First-principles data

| Crystal | Space group | Theory | Result |
|---|---|---|---|
| monoclinic Hf2PtCu | #11 | r2SCAN meta-GGA | interband ε2 (3 eV) 9.1; interband ε2 (5 eV) 10 |
| CoNi2InC | P4/mmm | r2SCAN meta-GGA | interband ε2 (3 eV) 7.8; interband ε2 (5 eV) 15 |
| monoclinic Mg4SnBi | #15 | r2SCAN meta-GGA | interband ε2 (0.5 eV) 24; interband ε2 (0.75 eV) 9.4; interband ε2 (1 eV) 7.9; interband ε2 (1.25 eV) 12; interband ε2 (1.5 eV) 18; interband ε2 (2 eV) 27 |
| AgPdF5 | Immm | r2SCAN meta-GGA | interband ε2 (0.5 eV) 5.7; interband ε2 (0.75 eV) 4.6; interband ε2 (1 eV) 3.3; interband ε2 (1.25 eV) 2.7; interband ε2 (1.5 eV) 2.7; interband ε2 (2 eV) 6.1 |
| orthorhombic CaZn5 | #63 | r2SCAN meta-GGA | interband ε2 (0.5 eV) 84; interband ε2 (0.75 eV) 48; interband ε2 (1 eV) 29; interband ε2 (1.25 eV) 24; interband ε2 (1.5 eV) 25; interband ε2 (2 eV) 28 |
| hexagonal americium | #194 | r2SCAN meta-GGA | interband ε2 (3 eV) 12; interband ε2 (5 eV) 4.4 |
| Y2Pt3Ge | R-3m | r2SCAN meta-GGA | interband ε2 (3 eV) 9.9; interband ε2 (5 eV) 9.9 |
| orthorhombic CeCoCd | #63 | r2SCAN meta-GGA | interband ε2 (3 eV) 20; interband ε2 (5 eV) 6.1 |
| MgAg6Sn | P4/mmm | r2SCAN meta-GGA | interband ε2 (0.5 eV) 69; interband ε2 (0.75 eV) 37; interband ε2 (1 eV) 26; interband ε2 (1.25 eV) 31; interband ε2 (1.5 eV) 23; interband ε2 (2 eV) 11 |
| monoclinic La5Pd2Pt5 | #12 | r2SCAN meta-GGA | interband ε2 (3 eV) 14; interband ε2 (5 eV) 8.7 |
| orthorhombic Tl4Se2S | #63 | r²SCAN+rVV10 | interband ε2 (0.5 eV) 11; interband ε2 (0.75 eV) 14; interband ε2 (1 eV) 9.6; interband ε2 (1.25 eV) 7.8; interband ε2 (1.5 eV) 7.0; interband ε2 (2 eV) 7.7 |
| tetragonal LaRu2Al2B | #123 | r2SCAN meta-GGA | interband ε2 (0.5 eV) 46; interband ε2 (0.75 eV) 37; interband ε2 (1 eV) 28; interband ε2 (1.25 eV) 18; interband ε2 (1.5 eV) 14; interband ε2 (2 eV) 14 |
| rhombohedral PuZrAs2 | #166 | r2SCAN meta-GGA | interband ε2 (0.5 eV) 25; interband ε2 (0.75 eV) 37; interband ε2 (1 eV) 50; interband ε2 (1.25 eV) 28; interband ε2 (1.5 eV) 19; interband ε2 (2 eV) 13 |
| orthorhombic La2RhGa3 | #69 | r2SCAN meta-GGA | interband ε2 (0.5 eV) 98; interband ε2 (0.75 eV) 53; interband ε2 (1 eV) 30; interband ε2 (1.25 eV) 26; interband ε2 (1.5 eV) 17; interband ε2 (2 eV) 10 |
| BaPt2Al3 | Cmcm | r2SCAN meta-GGA | interband ε2 (0.5 eV) 43; interband ε2 (0.75 eV) 45; interband ε2 (1 eV) 42; interband ε2 (1.25 eV) 28; interband ε2 (1.5 eV) 21; interband ε2 (2 eV) 16 |
| tetragonal Sc5Ni4Rh | #123 | r2SCAN meta-GGA | interband ε2 (3 eV) 11; interband ε2 (5 eV) 12 |